DFT results

| compound | symmetry | system | theory | result |
|---|---|---|---|---|
| tetragonal Nb8V | #139 | - | rev-vdW-DF2 | density of states within about 0.2 eV of the Fermi level 1.534 states/eV per atom |
| hexagonal Ti4CuAl5 | #187 | - | r²SCAN | density of states within about 0.2 eV of the Fermi level 0.862 states/eV per atom |
| cubic MgIrPtZn | #216 | - | LDA | density of states within about 0.2 eV of the Fermi level 0.273 states/eV per atom; mean Fermi velocity 8.978 10⁵ m/s |
| monoclinic Ta2Se3 | #11 | ε_biax = -2% in the (010) plane | GGA-PBEsol | density of states within about 0.2 eV of the Fermi level 0.387 states/eV per atom; energy relative to the unstrained cell 10.14 meV/atom; mean in-plane stress, positive in tension -4.334 GPa |